First-principles data

DFT-r2SCAN gives Y5Mg (P4/mmm) an ε_2^inter(3 eV) of 10 and an ε_2^inter(5 eV) of 3.3.
DFT-r2SCAN gives SrMg5Sn2 (Immm) an ε_2^inter(0.5 eV) of 16, an ε_2^inter(0.75 eV) of 22, an ε_2^inter(1 eV) of 25, an ε_2^inter(1.25 eV) of 22, an ε_2^inter(1.5 eV) of 23 and an ε_2^inter(2 eV) of 29.
DFT-r2SCAN predicts that Zr2Rh3Cu4 (#12) has an ε_2^inter(3 eV) of 23 and an ε_2^inter(5 eV) of 11.
r²SCAN+rVV10 gives Bi2Nb3Se6 (#193) an ε_2^inter(3 eV) of 13 and an ε_2^inter(5 eV) of 9.8.
DFT-r2SCAN predicts that MgZrRhIr (#216) has an ε_2^inter(0.5 eV) of 108, an ε_2^inter(0.75 eV) of 77, an ε_2^inter(1 eV) of 59, an ε_2^inter(1.25 eV) of 39, an ε_2^inter(1.5 eV) of 24 and an ε_2^inter(2 eV) of 14.
DFT-r2SCAN gives MoCrNiIr (#47) an ε_2^inter(3 eV) of 28 and an ε_2^inter(5 eV) of 8.8.
DFT-r2SCAN gives NiCu3Al4 (#123) an ε_2^inter(0.5 eV) of 42, an ε_2^inter(0.75 eV) of 24, an ε_2^inter(1 eV) of 32, an ε_2^inter(1.25 eV) of 39, an ε_2^inter(1.5 eV) of 44 and an ε_2^inter(2 eV) of 31.
DFT-r2SCAN predicts that Ca2Au3Ge2 (C2/m) has an ε_2^inter(3 eV) of 12 and an ε_2^inter(5 eV) of 6.2.
DFT-r2SCAN gives Pt7Ag3 (#38) an ε_2^inter(3 eV) of 11 and an ε_2^inter(5 eV) of 4.7.
DFT-r2SCAN gives NiRuP4 (#10) an ε_2^inter(0.5 eV) of 9.3, an ε_2^inter(0.75 eV) of 10, an ε_2^inter(1 eV) of 13, an ε_2^inter(1.25 eV) of 14, an ε_2^inter(1.5 eV) of 13 and an ε_2^inter(2 eV) of 14.
DFT-r2SCAN gives Pt3Ge (#12) an ε_2^inter(0.5 eV) of 53, an ε_2^inter(0.75 eV) of 37, an ε_2^inter(1 eV) of 32, an ε_2^inter(1.25 eV) of 31, an ε_2^inter(1.5 eV) of 34 and an ε_2^inter(2 eV) of 32.
DFT-r2SCAN predicts that Y3Cu4Ga4 (#71) has an ε_2^inter(3 eV) of 12 and an ε_2^inter(5 eV) of 9.3.
DFT-r2SCAN gives SrNiGa3 (#63) an ε_2^inter(3 eV) of 13 and an ε_2^inter(5 eV) of 7.7.
DFT-r2SCAN gives RhPt3Si4 (#6) an ε_2^inter(0.5 eV) of 13, an ε_2^inter(0.75 eV) of 5.4, an ε_2^inter(1 eV) of 4.6, an ε_2^inter(1.25 eV) of 5.9, an ε_2^inter(1.5 eV) of 8.7 and an ε_2^inter(2 eV) of 13.
DFT-r2SCAN gives Rh5Zn6Ga (#71) an ε_2^inter(0.5 eV) of 58, an ε_2^inter(0.75 eV) of 35, an ε_2^inter(1 eV) of 29, an ε_2^inter(1.25 eV) of 32, an ε_2^inter(1.5 eV) of 28 and an ε_2^inter(2 eV) of 21.
DFT-r2SCAN predicts that YMg2Ag2 (#164) has an ε_2^inter(0.5 eV) of 21, an ε_2^inter(0.75 eV) of 16, an ε_2^inter(1 eV) of 24, an ε_2^inter(1.25 eV) of 23, an ε_2^inter(1.5 eV) of 18 and an ε_2^inter(2 eV) of 15.
DFT-r2SCAN gives Y2AgZn3Ga4 (#115) an ε_2^inter(3 eV) of 16 and an ε_2^inter(5 eV) of 7.6.
DFT-r2SCAN gives FePt2Zn (#139) an ε_2^inter(0.5 eV) of 25, an ε_2^inter(0.75 eV) of 23, an ε_2^inter(1 eV) of 24, an ε_2^inter(1.25 eV) of 22, an ε_2^inter(1.5 eV) of 21 and an ε_2^inter(2 eV) of 25.
DFT-r2SCAN gives Sc2TiPd5 (#55) an ε_2^inter(3 eV) of 13 and an ε_2^inter(5 eV) of 11.
DFT-r2SCAN predicts that ZrTiMoCu (#216) has an ε_2^inter(0.5 eV) of 55, an ε_2^inter(0.75 eV) of 73, an ε_2^inter(1 eV) of 57, an ε_2^inter(1.25 eV) of 50, an ε_2^inter(1.5 eV) of 35 and an ε_2^inter(2 eV) of 26.
DFT-r2SCAN gives Sc2PdGe (#11) an ε_2^inter(3 eV) of 9.6 and an ε_2^inter(5 eV) of 9.1.
r²SCAN+rVV10 gives Sr2AgBi (#123) an ε_2^inter(3 eV) of 7.5 and an ε_2^inter(5 eV) of 5.0.
DFT-r2SCAN gives Sc8Ni2Ru (#12) an ε_2^inter(3 eV) of 16 and an ε_2^inter(5 eV) of 6.1.
DFT-r2SCAN predicts that CaNi4Ga2 (P42/mnm) has an ε_2^inter(0.5 eV) of 59, an ε_2^inter(0.75 eV) of 46, an ε_2^inter(1 eV) of 29, an ε_2^inter(1.25 eV) of 38, an ε_2^inter(1.5 eV) of 27 and an ε_2^inter(2 eV) of 18.
DFT-r2SCAN predicts that Y5Rh4Ir (P4/mmm) has an ε_2^inter(0.5 eV) of 88, an ε_2^inter(0.75 eV) of 53, an ε_2^inter(1 eV) of 34, an ε_2^inter(1.25 eV) of 21, an ε_2^inter(1.5 eV) of 15 and an ε_2^inter(2 eV) of 8.6.
DFT-r2SCAN gives Fe2PtCu (I4/mmm) an ε_2^inter(3 eV) of 13 and an ε_2^inter(5 eV) of 7.0.
DFT-r2SCAN predicts that Pd2PtZn (P4/mmm) has an ε_2^inter(0.5 eV) of 54, an ε_2^inter(0.75 eV) of 44, an ε_2^inter(1 eV) of 34, an ε_2^inter(1.25 eV) of 27, an ε_2^inter(1.5 eV) of 23 and an ε_2^inter(2 eV) of 16.
DFT-r2SCAN gives BaHf2CuAs4 (#63) an ε_2^inter(3 eV) of 11 and an ε_2^inter(5 eV) of 8.6.
DFT-r2SCAN gives Nb2RhPt (#139) an ε_2^inter(3 eV) of 18 and an ε_2^inter(5 eV) of 13.
DFT-r2SCAN predicts that Cu7Ag (#123) has an ε_2^inter(3 eV) of 6.4 and an ε_2^inter(5 eV) of 6.3.
DFT-r2SCAN predicts that Ni2ZrSi (Cmcm) has an ε_2^inter(0.5 eV) of 36, an ε_2^inter(0.75 eV) of 30, an ε_2^inter(1 eV) of 21, an ε_2^inter(1.25 eV) of 31, an ε_2^inter(1.5 eV) of 33 and an ε_2^inter(2 eV) of 23.
DFT-r2SCAN predicts that Zr5Ir6In (Immm) has an ε_2^inter(0.5 eV) of 33, an ε_2^inter(0.75 eV) of 41, an ε_2^inter(1 eV) of 33, an ε_2^inter(1.25 eV) of 31, an ε_2^inter(1.5 eV) of 30 and an ε_2^inter(2 eV) of 24.